Simulation summary

Crystal, Symmetry, Functional, Net moment [μB/atom]
V5Si3, P63/mcm, DFT-r2SCAN, 0.24
Co3B7O13I, "R3c, no. 161", r2SCAN+U, 0.00
Cr-Pt-Al compound Cr2Pt5Al, "Pbam, no. 55", DFT-r2SCAN, 0.89
Mn6C2N, P-31m, DFT-r2SCAN, 1.72
La5Pb3I, P63/mcm, DFT-r2SCAN, 0.22
Zn2TaMoO6, P21/m, r2SCAN+U, 0.00
HgCdF6 (mercury cadmium fluoride), "R-3, no. 148", DFT-r2SCAN, 0.00
PuTiF7, P21, r2SCAN+U, 0.56
LuCrO4 (lutetium chromium oxide), "I4122, no. 98", r2SCAN+U, 0.17
Na2NiZr(P2O7)2, "P1, no. 1", r2SCAN+U, 0.00
Cr3RhIr4, I4/mmm, DFT-r2SCAN, 0.00
Ba-Pd-In compound Ba3PdIn, "C2/m, no. 12", DFT-r2SCAN, 0.02
HgPdF5 (mercury palladium fluoride), "C2/c, no. 15", DFT-r2SCAN, 0.00
ScCl (scandium monochloride), "R-3m, no. 166", r2SCAN+rVV10, 0.42
CsKCo2Br6 (cesium potassium cobalt bromide), "C2/c, no. 15", r2SCAN+U+rVV10, 0.00
BaCe2MnS5, I4/mcm, DFT-r2SCAN, 0.22
Fr2RbV3F12, R-3, r2SCAN+U, 0.33
BaGa(PO4)2, C2/m, DFT-r2SCAN, 0.08
RbTiF4 (rubidium titanium fluoride), "P4/mbm, no. 127", r2SCAN+U, 0.00
(O2)Zn2F5, Cmmm, DFT-r2SCAN, 0.11
LaCe2O4Br, "P2/m, no. 10", r2SCAN+U, 0.25
RbK2MnCl6 (rubidium potassium manganese chloride), "P21/c, no. 14", r2SCAN+U+rVV10, 0.40
Eu4Ge3Si, "Pmm2, no. 25", DFT-r2SCAN, 3.58
Cs2RbPdF6 (cesium rubidium palladium fluoride), "I4/mmm, no. 139", DFT-r2SCAN, 0.00